According to r2SCAN molecular dynamics, one impact of a neutral 25 eV Ar atom on bare monoclinic HfO2(-111) (incident along the normal, aimed at a point 0.1 Å from the highest Hf atom, on a line that passes 1.69 Å from O at the top and 0.10 Å from Hf 0.9 Å below the top, slab at 0 K) (remark: not checked against measurements; one trajectory, not a mean) has a kinetic energy of the reflected Ar of 11.40 eV, a share of its energy that the reflected Ar keeps of 45.6 %, an exit angle of the reflected Ar (from the normal) of 12 degrees and a scattering angle of the reflected Ar (from its incident direction) of 168 degrees.
According to r2SCAN molecular dynamics, one impact of a neutral 36 eV Ar atom on graphite(0001) (incident along the normal, on a line that passes 0.08 Å from C at the top and 1.36 Å from C at the top, slab at 0 K) (remark: not checked against measurements; one trajectory, not a mean) has a kinetic energy of the reflected Ar of 9.24 eV, a share of its energy that the reflected Ar keeps of 25.7 %, an exit angle of the reflected Ar (from the normal) of 1 degrees and a scattering angle of the reflected Ar (from its incident direction) of 179 degrees.